Computed values

When the reaction BH3(g) → BH2* + H* (dissociative adsorption) at the two atoms of one dimer (bare Ge and bare Ge) on clean strained-Ge (001) surface (2×1, −1.5% in-plane strain) (2.48 nm² cell) is calculated with HSE06-D3(BJ)//r²SCAN+rVV10 (remark: r2SCAN+rVV10 missed its lab check on barriers), the activation energy with respect to the adsorbed reactant is 0.14 eV and the ETS relative to separated reactants is -1.29 eV. We ran transition-state theory with Eckart tunneling on ωB97M-V//ωB97X-D3(BJ) on the gas-phase protolysis Pt(MeCp)(CH3)3 + HI → Pt(MeCp)(CH3)2I + CH4 (remark: this method missed its lab check on rates) and found that its log10 k at 100 °C (high-pressure limit, k in cm³ molecule⁻¹ s⁻¹) is -26.8, its log10 k at 200 °C (high-pressure limit, k in cm³ molecule⁻¹ s⁻¹) is -24.2, its log10 k at 300 °C (high-pressure limit, k in cm³ molecule⁻¹ s⁻¹) is -22.5 and its log10 k at 400 °C (high-pressure limit, k in cm³ molecule⁻¹ s⁻¹) is -21.2.